First-principles data

With r2SCAN + a Boltzmann size-effect model, we obtain for BeAu₂ (I4/mmm) ((110) top surface, current along [1-10], single crystal with fully diffuse surfaces) (remark: not checked against measurements; its bulk resistivity comes from a calculation that missed its lab check) an electrical resistivity at T = 295 K for a square cross-section interconnect line with 5 nm width of 25.5 uOhm cm, an electrical resistivity at T = 295 K for a square cross-section interconnect line with 10 nm width of 16.4 uOhm cm and an electrical resistivity at T = 295 K for a square cross-section interconnect line with 20 nm width of 12.0 uOhm cm.

Calculations on the aqueous cleavage of the Si-O bond of Si(OH)2F-OSiH3 (a cluster model of SiO2) by HF with H3PO4 (3 further explicit waters, etchant at 1 mol/L, its parts already together, associative path) with LC-ωPBE-D3(BJ)/SMD//B3LYP-D4 (remark: this method missed its lab check) yield an activation free energy at 25 °C (largest rise from the reactants or any earlier minimum) of 48.1 kJ/mol and a log₁₀(k_TST/s⁻¹) per bond (25 °C, [preassociated etchant] = 1 M) of 4.4.

Calculations on interstitial F atom in a symmetric Ru(0001)/amorphous Al₂O₃/Ru(0001) structure (2.2 Å from the electrode's outer plane at interface 1, 10.5×10¹³ per cm²) with DFT-r2SCAN (remark: one site in one model; another form of the defect shifts it differently; only its sign was checked against measurements) yield an electron barrier shift (positive for an increase in effective work function) of 0.13 eV.

With r2SCAN-D4/SMD//B3LYP-D4, we obtain for the aqueous cleavage of the Ge-H bond of GeH3-H by water (3 further explicit waters, in pure water, direct path with no adduct) (remark: this method missed its lab check; the change with temperature is unreliable; ωB97M-V's barriers for Ge and SiGe are far above those from measured etch rates) a log10 of the pseudo-first-order Eyring rate constant per bond in s⁻¹ at 80 °C in pure water of -12.8 and a log10 of the pseudo-first-order Eyring rate constant per bond in s⁻¹ at 160 °C in pure water of -9.3.

With scalar-relativistic Hartree-Fock, we obtain for a pair of neutral He and I atoms in vacuum (lowest electronic state found, classical scattering by the repulsive part of the potential, by centre-of-mass energy) (remark: not checked against measurements) a cross section for momentum transfer at an energy of 100 eV of 1.93 Å², a cross section for momentum transfer at an energy of 300 eV of 0.965 Å², a cross section for momentum transfer at an energy of 1000 eV of 0.379 Å² and a cross section for momentum transfer at an energy of 3000 eV of 0.141 Å².

With RPBE ΔSCF on r2SCAN+rVV10 geometries, we obtain for a Ga atom (bonded to 3 C) of intact adsorbed GaMe3 on Ir(111) (clean surface) (coverage 0.98 per nm²) (remark: its lab check passed, but had no case like this; its calibration, in a metal, may not carry over; at best metastable, as a reacted form is lower; a charge-transfer final state, so the main line may lie higher) a BE(Ga 2p3/2) relative to the Fermi edge with single-line experimental calibration of 1117.06 eV.

With PBE0-D3(BJ)/SMD//B3LYP-D4, we obtain for the oxidation of the Ge-H bond in the SiGe cluster model GeH₂(SiH₃)-H by aqueous peracetic acid (3 further explicit waters, etchant at 1 mol/L, one-step oxidation) (remark: this method missed its lab check) a G_rel of the reactant complex (RC) at 25 °C, with the infinitely separated reactants set to zero of 23.2 kJ/mol, a Gibbs free energy of the transition state (Ge–O and H–O formation, Ge–H and O–O cleavage) relative to the separated reactants at 25 °C of 105.1 kJ/mol and a Gibbs energy ΔG of the post-reactive complex relative to the reactants at infinite separation (25 °C) of -335.5 kJ/mol.

Calculations on a Si atom (bonded to 3 H and N) of intact adsorbed SiH3(NMe2) on bare RuAl (110) substrate (coverage 1.00 per nm²) with RPBE ΔSCF on r2SCAN+rVV10 geometries (remark: its lab check passed, but had no case like this; at best metastable, as a reacted form is lower) yield a BE(Si 2p3/2) relative to the Fermi edge with single-line experimental calibration of 101.21 eV.

Calculations on Cl migration by the vacancy mechanism in α-Al2O3 (R-3c) (path: the lowest for long-range travel within one plane, on O's site, paired with a vacancy of O, charge +1) with DFT-HSE06 (remark: a rival form or path lies close; not checked against measurements) yield a lowest principal value of the migration dipole tensor, P_saddle − ⟨P_ground⟩ with the ground state averaged over its orientations (positive when it dilates the lattice) of -1.3 eV, a ΔP2 (ΔP1 ≤ ΔP2 ≤ ΔP3), principal values of the saddle-point elastic dipole minus the orientation-averaged ground-state dipole, positive = expansive of 11.5 eV and a largest principal value of the saddle-point elastic dipole tensor relative to the orientationally averaged ground-state dipole tensor (positive for lattice expansion) of 13.8 eV.

With scalar-relativistic r2SCAN, we obtain for an isolated pair of neutral P and Rh atoms (lowest electronic state found, spin-unrestricted) a N↑ − N↓ at 1.8 Å separation of 0.00 and a N↑ − N↓ at 2 Å separation of 2.

Calculations on an O atom (bonded to 1 In and 3 Zn; 3.95 Å from the defect) at an O vacancy (charge 0; the missing O was bonded to 1 In, 1 Ga and 2 Zn; nearest metals Ga at 1.8 Å, Zn at 1.9 Å, Zn at 2.4 Å, In at 2.5 Å and In at 3.4 Å) in a-In–Ga–Zn–O with cation ratio In:Ga:Zn = 3:1:2 with HSE06 on r2SCAN geometries (remark: such values missed their lab check; a learned potential made the glass) yield a ¹⁷O quadrupole coupling C_Q (eQV_zz/h) of 2.37 MHz.

With r2SCAN + SOC, we obtain for Zn₃Ni₂Ge (Fd3̄m) (r2SCAN structure) a Sharvin conductance per unit area through the (001) plane of 0.558 ×10¹⁵ S/m², a Sharvin conductance per unit area through the (110) plane of 0.568 ×10¹⁵ S/m² and a Sharvin conductance per unit area through the (111) plane of 0.562 ×10¹⁵ S/m².

Calculations on gaseous AlF2Br with rev-vdW-DF2//r2SCAN+rVV10 (remark: only r2SCAN+rVV10 has a lab check's verdict) yield a dimerisation energy per dimer formed, with bound dimers negative of -1.84 eV.

With DFT-r2SCAN, we obtain for an O atom (bonded to 3 In and 1 Zn; 3.39 Å from the defect) at interstitial H (charge +1; as a hydroxyl; nearest metals Zn at 2.7 Å, In at 2.7 Å, In at 2.9 Å, Zn at 3.0 Å and In at 3.2 Å) in amorphous indium zinc oxide with an atomic In:Zn ratio of 2:1 (remark: such values missed their lab check; a learned potential made the glass) a ¹⁷O quadrupole coupling C_Q (eQV_zz/h) of -1.43 MHz and an electric field gradient asymmetry parameter of 0.59.

With r2SCAN ΔSCF on r2SCAN+rVV10 geometries, we obtain for a C atom (in C5H8O2; bonded to 2 C and O) of reacted acetylacetone (enol) (turned into C6H11O2 (with CH3 from the slab, on Si)) on trimethylsilylated α-cristobalite SiO₂(101) (2.4 OSiMe3/nm², 2.4 OH/nm²) (coverage 0.61 per nm²) (remark: its lab check passed, but had no case like this; one of several forms of this termination; other products may be lower) a binding energy Eb of the carbon 1s level with respect to the vacuum level of the surface without adsorbates (calibrated to one measured line) of 290.71 eV.

Calculations on the gas-phase dissociative ionization e⁻ + CoCp(C2H4) → Co(C2H4)⁺ + Cp + 2 e⁻ with r2SCAN-D4//ωB97X-D3(BJ) (remark: not checked against measurements) yield a thermodynamic threshold (T = 0 K) of 10.38 eV.